{"compound": "bixbyite Y₂O₃", "system": "Cl(O), charge -1, spin 1, about C1 symmetry, nucleus: Y with 5 O at 2.17 to 2.38 Å and 1 Cl at 2.64 Å, 3.96 Å from the atom with the most spin", "method": "r2SCAN on HSE06 geometries", "remark": "hardly checked against measurements for such a metal; the orbital term is left out, and may be large; the isotropic part lacks core polarization", "⁸⁹Y isotropic hyperfine coupling constant [MHz]": -34.4, "axial component b of the ⁸⁹Y hyperfine tensor (where A∥ = a + 2b) [MHz]": -1.90}